Calculated properties

Calculations on the (100) facet of Ba4SbTe2Br (I4/mmm) (thickness t = 6.9 Å) with HISS yield an ionization potential of 3.79 eV.

With LDA, we obtain for the (100) surface of Ga8Al3 (C2/m) (12.8 Å film) a WF of 4.46 eV.

Calculations on a neutral Ga-site vacancy (site 6 of 7) in Ga7PSb6 (P1) (28-site supercell, all Δμ = 0 relative to the elemental phases) with mBEEF (remark: doubtful: it includes the strain energy of another functional's geometry) yield a ΔEf of 2.51 eV.

With r2SCAN+rVV10, we obtain for CrLiSe2 (P-3m1) a net magnetic moment μ of 0.75 μ_B/atom.

With PBEsol, we obtain for the (110) surface of In2PAs (P4/mmm) (8.3 Å film) a DOS near EF (about ±0.2 eV) of 0.676 states/eV per atom.

With WC, we obtain for the (10-11) facet of Ca3N2 (P-3m1) (thickness t = 17.8 Å) an ionization potential of 2.44 eV.

Calculations on K2Li2RhO4 (C2/m) with PBEsol+DMFT yield a largest persistent d-electron local moment in the paramagnet of 0.750 Bohr magnetons and a maximum equal-time d-shell moment of 1.414 Bohr magnetons.

Calculations on PbSnPd4Sc4 (P4/m) with r2SCAN yield a bulk modulus K of 107 GPa.